Calculated properties

We ran r2SCAN with HSE06 band edges on the WSi2/BeTe(001) interface (remark: this method failed a lab check: a barrier's change between two contacts on one III–V crystal; this method failed a lab check: a barrier's change between two nitrides or other such compounds on Si or Ge) and found that its electron injection barrier is 1.73 eV and its hole injection barrier is 0.68 eV.
When ZrN(100) deposited on CuAlS2(101) is calculated with r2SCAN+rVV10, the shortest distance across the interface is 2.52 angstrom and the interface dipole is -3.25 eV.
When Ru on a HfO2 substrate is calculated with r2SCAN with HSE06 band edges (remark: a learned potential made the glass; doubtful), the hole injection barrier is 3.402 eV.
When CoAl(110) deposited on cubic GaN(110) is calculated with r2SCAN+rVV10, the shortest distance across the interface is 1.91 angstrom and the interface dipole is 0.38 eV.
When the HfS2(0001)/V2O5(001) interface is calculated with r2SCAN+rVV10 with HSE06 band edges, the VBO (HfS2 − V2O5) is 2.26 eV and the CBO (HfS2 − V2O5) is 1.27 eV.
We ran r2SCAN on Pt3Nb on a HfO2 substrate (remark: a learned potential made the glass; this method failed a lab check: effective work function on HfO₂) and found that its gate electrode EWF is 4.563 eV.
When Pnnm NiSb2(010) on Fm-3m DyH2(111) is calculated with r2SCAN+rVV10, the work of separation is 1.61 J m⁻², the shortest distance across the interface is 2.73 angstrom and the contact potential difference Φ(NiSb2) − Φ(DyH2) is 1.69 eV.
We ran r2SCAN+rVV10 with HSE06 band edges on Pmmn RuB2(110) on I4/mmm K2HgO2(001) (remark: this method failed a lab check: a barrier's change between two metals on one substrate) and found that its electron injection barrier is 2.57 eV and its hole injection barrier is 0.71 eV.
We ran r2SCAN on Sr3Co on an Al2O3 substrate (remark: a learned potential made the glass; this method failed a lab check: effective work function on HfO₂) and found that its gate electrode EWF is 3.222 eV.
When VN(100) deposited on HfN(100) is calculated with r2SCAN+rVV10, the work of separation is 2.00 J m⁻², the shortest distance across the interface is 2.32 angstrom and the contact potential difference Φ(VN) − Φ(HfN) is 1.60 eV.
We ran r2SCAN on Bi3Pd on amorphous Al2O3 (remark: a learned potential made the glass; this method failed a lab check: effective work function on HfO₂) and found that its gate electrode EWF is 4.376 eV.
When Re(0001) on HfO2(−111) (baddeleyite structure) is calculated with r2SCAN+rVV10 (remark: this method failed a lab check: a work of adhesion's change between two substrates), the work of separation is 1.60 J m⁻², the metal–substrate work of adhesion Wa (not exceeding 2σ_metal) is 1.60 J m⁻² and the equilibrium contact angle is 120 deg.
When P63/mmc Ti(0001) on R-3 TiNb3O6(10-11) is calculated with r2SCAN+rVV10 with HSE06 band edges (remark: this method failed a lab check: a barrier's change between two metals on one substrate), the electron injection barrier is 0.44 eV and the hole injection barrier is 0.91 eV.
We ran HSE06 with r2SCAN's spin-orbit shift on 1L-SnS2/1L-PtS2 and found that its theoretical band gap of PtS2 is 2.621 eV and its theoretical band gap of SnS2 is 2.457 eV.
We ran r2SCAN+rVV10 with HSE06 band edges on the Pr(0001)/CeO2(111) interface (remark: this method failed a lab check: a barrier's change between two metals on one substrate; 4f levels left out) and found that its electron injection barrier is 0.71 eV and its hole injection barrier is 2.77 eV.
When MnTiO3(01-12) deposited on AlGa3N4(010) [wurtzite (11-20)] is calculated with r2SCAN+rVV10, the work of separation is 2.75 J m⁻², the shortest distance across the interface is 1.83 angstrom and the interface dipole is -0.41 eV.